{"formula": "β-Ga2O3", "sg": "C2/m", "case": "H_i–C_O complex, O site surrounded by 3 Ga atoms averaging 1.91 Å away, m_tot(q = 0) = 1 μB, m_tot(q = -1) = 0 μB", "xc": "DD-r2SCAN + one-dimensional multiphonon theory with HSE06 coupling", "remark": "one charge is never the lowest (negative U); the host also self-traps holes; from an extrapolated curve; other routes probably dominate; such values missed their lab check badly, and real capture can be far faster", "direct multiphonon-emission cross section for valence-band hole capture at 300 K, q = -1 [cm²]": 1.7e-23}
{"formula": "4H-SiC", "case": "pair made of a substitutional vanadium impurity at the Si site and a substitutional Ge impurity at the Si site, 4H polytype, charge 0, spin 1/2, on the hexagonal site of Si and the quasi-cubic site of Si, about Cs symmetry, nucleus: V with 4 C at 1.95 to 1.98 Å, part of the defect and with the most spin", "xc": "DFT-HSE06", "remark": "transition-metal guests' couplings missed their lab check; the orbital term is left out, and may be large", "⁵¹V principal hyperfine parameter A_ii closest to zero [MHz]": 29.7, "second-strongest principal component of the vanadium-51 hyperfine coupling [MHz]": 32.5, "largest-magnitude principal value of the ⁵¹V hyperfine tensor [MHz]": -252, "isotropic hyperfine coupling of vanadium-51 due to core polarisation [MHz]": -251}
{"formula": "WCl5 on pristine rutile-type TiO2(110)", "case": "coverage 0.87 per nm², reacted: split into WCl3 (on O and Ti) and 2 × Cl (on Ti), 2 W-Cl bonds opened", "xc": "rev-vdW-DF2//r2SCAN+rVV10", "remark": "not checked against measurements; depends on the slab's thickness; other products may be lower", "adsorption energy with surface reaction, referenced to the gas-phase molecule (exothermic negative) [eV]": -2.85}
{"formula": "W2C", "sg": "P-31m", "case": "point defect Pd_W, chemical potentials bounded by the elemental phases or spontaneous vacancy formation, competing compounds not considered", "xc": "PBEsol on r2SCAN geometries", "remark": "not checked against measurements", "dissolution energy of Pd from bulk Pd (W-rich) [eV]": 1.17, "dissolution energy of Pd from bulk Pd (C-rich) [eV]": 1.07}
{"formula": "oxidation of SiF3-CH2SiH3 at the Si-C bond by CH₃CO₃H in water (a cluster model of SiC or SiCO)", "case": "reactants plus 3 explicit H2O, etchant conc. 1 M, multistep oxidative route", "xc": "LC-ωPBE-D3(BJ)/SMD//B3LYP-D4", "remark": "this method missed its lab check; the change with temperature is unreliable", "log10 of the Eyring rate constant per bond (s⁻¹) at 80 °C and 1 M etchant": -10.7}
{"formula": "amorphous In-Zn oxide (In:Zn = 1:5)", "case": "O atom (neighbours Zn at 1.95 Å (which has 5 O), Zn at 1.99 Å (4 O), Zn at 2.02 Å (4 O), In at 2.08 Å (4 O); 2.54 Å from the defect) at interstitial H (charge -1; as H on metal; nearest metals Zn at 1.7 Å, In at 1.9 Å, In at 2.8 Å, Zn at 2.8 Å and Zn at 2.9 Å)", "xc": "HSE06 on r2SCAN geometries", "remark": "such values missed their lab check; a learned potential made the glass; usually not the lowest form at this charge", "NQCC C_Q for ¹⁷O [MHz]": 1.47, "EFG asymmetry parameter η": 0.63}
{"formula": "AlN(10-10) (clean surface)", "case": "C atom (bonded to O and W, and to N of the surface; C-O 1.29 Å, C-W 2.20 Å, C-surface N 1.44 Å) of intact adsorbed W(CO)6, surface coverage 1.08 nm⁻²", "xc": "PBEsol ΔSCF on r2SCAN+rVV10 geometries", "remark": "its lab check passed, but had no case like this; at best metastable, as a reacted form is lower; a bond of the surface opens; less sure, as electrons probably drifted into a level that the hole pulls down", "E_B(C 1s) (adsorbate-free surface E_vac = 0, calibrated to one experimental line) [eV]": 291.28}
{"formula": "interstitial O near the interface of SiO2 on 4H-SiC(11-20)", "case": "1.4 Å into the 4H-SiC from interface 1, bonded to 2 Si at charge +2, bonded to 3 Si at charge -2", "xc": "DFT-r2SCAN", "remark": "one site in one model; shallow levels aren't counted; includes a wider rearrangement of the stack; its rebonding leaves an atom further out short of a bond; the defect moves or rebonds away from this site", "stable charge state q at E_F = E_V (4H-SiC) [e]": 1, "most stable charge state when E_F lies at the CBM of 4H-SiC [e]": 0.00}